According to r2SCAN, As2Ni5O12 (P-1, no. 2) (remark: the magnetic order is undecided) has a largest atomic moment of 1.35 μB, a magnetisation of 0.06 T, a size of the spin polarisation at Fermi level of 28 % and a lead of parallel spins over the best other order of -13 meV per magnetic atom.

At the HSE06 level, AsKMg (P4/nmm, no. 129) shows a calculated least direct gap of 1.98 eV.

According to r2SCAN, As2NiSc3 (Pnma, no. 62) has a formation energy of -1.16 eV/atom.

According to r2SCAN, V4GaC3 (P63/mmc) has a formation energy of -0.60 eV/atom.

At the linear response in r2SCAN level, CaN2Ta (R-3m, no. 166) shows an electron-phonon coupling λ in r2SCAN of 1.22.

At the r2SCAN level, RuSi2Th (P21/m, no. 11) shows a shear modulus of 78 GPa and a Young's modulus of 201 GPa.

At the r2SCAN level, triclinic Al11Mn4 shows a magnetic moment of 0.14 μB/atom.

At the r2SCAN level, ZnBeGe2N4 (Pmn21) shows a calculated band gap of 2.87 eV.

At the LAK level, Li2SrP2 (I4/mmm) shows a formation energy of -0.94 eV/atom.

At the r2SCAN level, the (111) facet of B6Mo5 (Cmmm, no. 65) shows a work function of 4.76 eV.

At the diffusion Monte Carlo on cohesion (with LDA's fixed nodes) level, C4H4N8 (P21/c, no. 14) shows a cohesive energy by diffusion Monte Carlo of 4.49 eV per atom.

According to HSE06, Mg4Se3Te (Pmn21, no. 31) has a calculated band gap of 3.49 eV.